Simulation summary

At the PBEsol on HSE06 geometries level, B on Al's site next to Ga on Al's site in wurtzite AlN [P63mc] (charge +1, spin 1/2, about C1 symmetry, nucleus: Al with 4 N at 1.86 to 1.88 Å, 1.88 Å from the atom with the most spin, the lower in isotropic coupling's size of 2 such) (remark: the sign means little, as η is near 1) shows an e²qQ/h of ²⁷Al of 2.95 MHz.